Calculated properties

Compound, Space group, Theory, E_VBM − E_VBM(opposite spin) [eV], Onset of opposite-spin states above the bottom of the conduction band [eV]
Tl2NpF6, "P42/mnm, tetragonal", r2SCAN+U, 1.15, 0.25